Computed values

When SrZn5 (Pnma) is calculated with r²SCAN, the electrical resistivity due to phonon scattering at 300 K in the direction of highest conductivity, calculated with r²SCAN is 34.98 μΩ cm.
We ran r²SCAN on YAg4Al2 (I4/mmm) and found that its electrical resistivity due to phonon scattering at 300 K in the direction of highest conductivity, calculated with r²SCAN is 18.84 μΩ cm.
When orthorhombic Y3Ge5 is calculated with r²SCAN, the electrical resistivity due to phonon scattering at 300 K in the direction of highest conductivity, calculated with r²SCAN is 67.49 μΩ cm, the ρ_max/ρ_min over crystal directions in r2SCAN is 4.22, the Ziman resistivity ρe-ph at T = 77 K (r²SCAN) is 23.47 μΩ cm, the r2SCAN phonon-limited TCR at 300 K is 0.351 % per K, the electron transport lifetime τtr at 300 K (Drude model, r2SCAN) is 5.7 fs and the plasma energy ħω_p (r2SCAN) is 2.65 eV.
We ran r²SCAN on Y5BSe4 (I4/m) and found that its electrical resistivity due to phonon scattering at 300 K in the direction of highest conductivity, calculated with r²SCAN is 25.66 μΩ cm.
When Ti4Ni2As3 (Amm2) is calculated with r²SCAN, the electrical resistivity due to phonon scattering at 300 K in the direction of highest conductivity, calculated with r²SCAN is 78.17 μΩ cm.
When Ca2Er3Te6 (C2/m) is calculated with r²SCAN, the electrical resistivity due to phonon scattering at 300 K in the direction of highest conductivity, calculated with r²SCAN is 32.96 μΩ cm.
We ran r²SCAN on Nd5Mg2 (C2/c) and found that its electrical resistivity due to phonon scattering at 300 K in the direction of highest conductivity, calculated with r²SCAN is 335.03 μΩ cm.
When CaPd5Ge (P4/mmm) is calculated with r²SCAN, the electrical resistivity due to phonon scattering at 300 K in the direction of highest conductivity, calculated with r²SCAN is 7.60 μΩ cm, the ρ_max/ρ_min over crystal directions in r2SCAN is 1.08, the Ziman resistivity ρe-ph at T = 77 K (r²SCAN) is 1.42 μΩ cm, the relative temperature coefficient of the electron-phonon resistivity, d(ln ρ)/dT, at 300 K is 0.355 % per K, the electron transport lifetime τtr at 300 K (Drude model, r2SCAN) is 32.8 fs and the plasma energy ħω_p (r2SCAN) is 4.33 eV.
When Ho3Cd8 (R-3m) is calculated with r²SCAN, the electrical resistivity due to phonon scattering at 300 K in the direction of highest conductivity, calculated with r²SCAN is 27.69 μΩ cm.
We ran r²SCAN on AuGaSn (P4/nmm) and found that its electrical resistivity due to phonon scattering at 300 K in the direction of highest conductivity, calculated with r²SCAN is 16.72 μΩ cm, its ρ_max/ρ_min over crystal directions in r2SCAN is 1.32, its Ziman resistivity ρe-ph at T = 77 K (r²SCAN) is 4.03 μΩ cm, its r2SCAN phonon-limited TCR at 300 K is 0.341 % per K, its electron transport lifetime τtr at 300 K (Drude model, r2SCAN) is 6.3 fs and its plasma energy ħω_p (r2SCAN) is 6.53 eV.
We ran r²SCAN on BaCu3As2 (C2/m) and found that its electrical resistivity due to phonon scattering at 300 K in the direction of highest conductivity, calculated with r²SCAN is 25.04 μΩ cm.
We ran r²SCAN on Th2CoC (Cmcm) and found that its electrical resistivity due to phonon scattering at 300 K in the direction of highest conductivity, calculated with r²SCAN is 30.91 μΩ cm.
We ran r²SCAN on V5C2 (C2/c) and found that its electrical resistivity due to phonon scattering at 300 K in the direction of highest conductivity, calculated with r²SCAN is 47.09 μΩ cm.
When NbVC (P3m1) is calculated with r²SCAN, the electrical resistivity due to phonon scattering at 300 K in the direction of highest conductivity, calculated with r²SCAN is 25.20 μΩ cm.
When Pd5Pt5Cu2 (C2/m) is calculated with r²SCAN, the electrical resistivity due to phonon scattering at 300 K in the direction of highest conductivity, calculated with r²SCAN is 14.65 μΩ cm.
We ran r²SCAN on Sc6N5 (C2/m) and found that its electrical resistivity due to phonon scattering at 300 K in the direction of highest conductivity, calculated with r²SCAN is 16.33 μΩ cm.
When LaCuSi (P63/mmc) is calculated with r²SCAN, the electrical resistivity due to phonon scattering at 300 K in the direction of highest conductivity, calculated with r²SCAN is 37.17 μΩ cm.
When DyPd8P2 (C2/m) is calculated with r²SCAN, the electrical resistivity due to phonon scattering at 300 K in the direction of highest conductivity, calculated with r²SCAN is 24.80 μΩ cm.
We ran r²SCAN on Y4Mg3Ir2 (P2/m) and found that its electrical resistivity due to phonon scattering at 300 K in the direction of highest conductivity, calculated with r²SCAN is 41.64 μΩ cm, its ρ_max/ρ_min over crystal directions in r2SCAN is 1.34, its Ziman resistivity ρe-ph at T = 77 K (r²SCAN) is 9.39 μΩ cm, its r2SCAN phonon-limited TCR at 300 K is 0.350 % per K, its electron transport lifetime τtr at 300 K (Drude model, r2SCAN) is 9.5 fs and its plasma energy ħω_p (r2SCAN) is 3.26 eV.
We ran r²SCAN on PrMgGa3 (Cmcm) and found that its electrical resistivity due to phonon scattering at 300 K in the direction of highest conductivity, calculated with r²SCAN is 29.05 μΩ cm.
When Y4Se3 (Cmmm) is calculated with r²SCAN, the electrical resistivity due to phonon scattering at 300 K in the direction of highest conductivity, calculated with r²SCAN is 62.37 μΩ cm.
When W2Mo5 (R-3m) is calculated with r²SCAN, the electrical resistivity due to phonon scattering at 300 K in the direction of highest conductivity, calculated with r²SCAN is 5.99 μΩ cm.
We ran r²SCAN on Dy4S3 (R-3m) and found that its electrical resistivity due to phonon scattering at 300 K in the direction of highest conductivity, calculated with r²SCAN is 42.13 μΩ cm.
When BaRh2Ga2 (I4/mmm) is calculated with r²SCAN, the electrical resistivity due to phonon scattering at 300 K in the direction of highest conductivity, calculated with r²SCAN is 35.62 μΩ cm, the ρ_max/ρ_min over crystal directions in r2SCAN is 1.07, the Ziman resistivity ρe-ph at T = 77 K (r²SCAN) is 7.15 μΩ cm, the r2SCAN phonon-limited TCR at 300 K is 0.350 % per K, the electron transport lifetime τtr at 300 K (Drude model, r2SCAN) is 17.6 fs and the plasma energy ħω_p (r2SCAN) is 2.76 eV.